UTaO5 [#57]; r2SCAN+U; OER overpotential 0.86 V; free energy change from *OH to *O 1.28 eV; Gibbs free energy of OH adsorption 1.01 eV; absolute deviation of ΔG_O − ΔG_OH from 1.6 eV 0.32 eV